First-principles data

Calculations on P on C's site with added H near the interface of SiO2 on 4H-SiC(11-20) (2.1 Å into the 4H-SiC from interface 1) with HISS (remark: one site in one model; not checked against measurements) yield a hydrogen binding energy (positive when bound, relative to the free atom) for a charge-conserving reaction at q = 0 of 2.53 eV, a hydrogen binding energy (positive when bound, relative to the free atom) for a charge-conserving reaction at q = -1 of 0.78 eV, a hydrogen binding energy referenced to the isolated atom (Fermi energy at the center of the 4H-SiC bandgap, positive if favorable) of 2.53 eV and a H binding energy Eb (free-atom reference, positive if bound, EF at the 4H-SiC CBM) of 1.60 eV.
Calculations on an N dangling bond plus added H (two Si back-bonds) near the Si3N4/GaN polar-face interfaces (interface 2 between GaN (N face, (000-1)) and amorphous Si3N4, 3.4 Å into the Si3N4) with r²SCAN (remark: one site in one model; a lower structure may be missing; a form with H as a separate proton is probably lower; not checked against measurements) yield a hydrogen binding energy (positive when bound, relative to the free atom) for a charge-conserving reaction at q = 0 of 4.26 eV and a binding energy with respect to free atomic hydrogen (positive if favorable) for a Fermi level at the GaN valence band edge of 4.26 eV.
With HISS, we obtain for germanium on the gallium site with added hydrogen near the interface of a-HfO2 on a-InGaZnO4 (2.9 Å deep in a-InGaZnO4, measured from interface 1) (remark: one site in one model; not checked against measurements) a binding energy of H relative to a free H atom (positive if bound), Fermi level at the VBM of amorphous InGaZnO4 of 5.95 eV and an energy gain on capture of a free H atom (positive if bound), Fermi level at the centre of the a-InGaZnO4 gap of 4.17 eV.